Task: estimate the HSE06 with spin–orbit coupling result for the Hg0.375Cd0.625Se/cadmium selenide interface grown on CdSe(001).
Answer: conduction band offset ΔEc (positive if lower in the first layer) 0.457 eV, valence band offset ΔEv (positive if lower in the second layer) 0.224 eV, calculated band gap of the first layer 0.706 eV and calculated band gap of the second layer 1.387 eV

Task: estimate the HSE06 with spin–orbit coupling result for the GaAs0.125Sb0.875/Al0.4375Ga0.5625Sb interface grown on InAs(001).
Answer: conduction band offset ΔEc (positive if lower in the first layer) 0.475 eV, valence band offset ΔEv (positive if lower in the second layer) 0.152 eV, calculated band gap of the first layer 0.487 eV and calculated band gap of the second layer 1.113 eV

Task: estimate the HSE06 with spin–orbit coupling result for the In0.875Ga0.125As/AlAs0.3125Sb0.6875 interface grown on InP(110).
Answer: conduction band offset ΔEc (positive if lower in the first layer) 0.842 eV, valence band offset ΔEv (positive if lower in the second layer) -0.072 eV, calculated band gap of the first layer 0.410 eV and calculated band gap of the second layer 1.180 eV

Task: estimate the HSE06 with spin–orbit coupling result for the In0.625Al0.375As/In0.6875Al0.3125As0.625P0.375 interface grown on InP(110).
Answer: conduction band offset ΔEc (positive if lower in the first layer) 0.034 eV, valence band offset ΔEv (positive if lower in the second layer) 0.154 eV, calculated band gap of the first layer 1.162 eV and calculated band gap of the second layer 1.349 eV

Q: What does HSE06 with spin–orbit coupling give for the germanium/Zn0.375Cd0.625S0.625Se0.375 interface grown on GaAs(110) (remark: this method failed a lab check: barrier for electrons)?
A: The conduction band offset ΔEc (positive if lower in the first layer) is -0.323 eV.

Q: What does a dielectric-dependent hybrid with spin–orbit coupling give for the Sr0.5Pb0.5Zr0.5Ti0.5O3/strontium hafnate interface grown on PrScO3(001) (remark: this method failed a lab check: barrier for electrons)?
A: The conduction band offset ΔEc (positive if lower in the first layer) is 1.725 eV.

Task: estimate the a dielectric-dependent hybrid with spin–orbit coupling result for BaTiO3/SrSnO3 on BaTiO3(001) (remark: this method failed a lab check: barrier for electrons).
Answer: conduction band offset ΔEc (positive if lower in the first layer) 0.338 eV

Q: What does a dielectric-dependent hybrid with spin–orbit coupling give for the β-Al0.25In0.25Ga1.5O3/β-Al0.75Ga1.25O3 interface grown on β-Al0.75Ga1.25O3(010)?
A: The conduction band offset ΔEc (positive if lower in the first layer) is 0.848 eV, the calculated band gap of the first layer is 5.085 eV and the calculated band gap of the second layer is 5.973 eV.